According to AM05, WP in No. 225 (at a pressure of 10 GPa) has a D(E) averaged from about 0.2 eV below to about 0.2 eV above EF of 0.998 states/eV per atom and a ΔH relative to the WC structure type of 890.3 meV atom⁻¹. According to PBE, CoAuNi2Ge4 in Pm has a D(E) averaged from about 0.2 eV below to about 0.2 eV above EF of 0.337 states/eV per atom. At the LDA level, BeLa in No. 221 shows a D(E) averaged from about 0.2 eV below to about 0.2 eV above EF of 0.822 states/eV per atom and a mean carrier speed at the Fermi energy of 5.011 10⁵ m/s. According to PBE, ordered Hf0.5Zr1.5CN in No. 8 (biaxial ε∥ = +0.75%, (100) plane) has a D(E) averaged from about 0.2 eV below to about 0.2 eV above EF of 0.261 states/eV per atom, a strain-induced change in total energy of 2.138 meV atom⁻¹ and an average of the two in-plane principal stresses (tension taken as positive) of 3.713 GPa. According to TPSS, ordered Hf0.5Zr0.5WMo in No. 44 (at a pressure of 3 GPa) has a D(E) averaged from about 0.2 eV below to about 0.2 eV above EF of 0.478 states/eV per atom. At the r2SCAN level, NbMo3N4 in C2/m shows a D(E) averaged from about 0.2 eV below to about 0.2 eV above EF of 0.427 states/eV per atom. According to PBE, HfZrN2 in P4/nmm (+2% biaxial strain in the (001) plane, other dimensions held) has a D(E) averaged from about 0.2 eV below to about 0.2 eV above EF of 0.324 states/eV per atom and an average of the two in-plane principal stresses (tension taken as positive) of 11.48 GPa. According to PBEsol, Cu3Ir in No. 65 (at a pressure of 8 GPa) has a D(E) averaged from about 0.2 eV below to about 0.2 eV above EF of 0.531 states/eV per atom and a mean carrier speed at the Fermi energy of 5.229 10⁵ m/s. According to r2SCAN, AlBiPAs in No. 25 (lattice parameters set to InAlPAs values) has a D(E) averaged from about 0.2 eV below to about 0.2 eV above EF of 0.165 states/eV per atom and a mean carrier speed at the Fermi energy of 6.318 10⁵ m/s. At the r2SCAN level, Pd4Pt2Si3 in Amm2 shows a D(E) averaged from about 0.2 eV below to about 0.2 eV above EF of 0.192 states/eV per atom. According to LAK, NbHfSi4 in No. 38 has a D(E) averaged from about 0.2 eV below to about 0.2 eV above EF of 0.390 states/eV per atom. Experiment gives FePd (CuAuI type, P4/mmm) an ordered moment of 2.85 μB (for Fe). According to PBEsol, FePd in No. 221 (remark: not the ground state) has a D(E) averaged from about 0.2 eV below to about 0.2 eV above EF of 1.497 states/eV per atom, a mean carrier speed at the Fermi energy of 2.673 10⁵ m/s, a degree of spin polarisation around EF of -84.60 % and a largest on-site spin moment of 3.083 Bohr magnetons.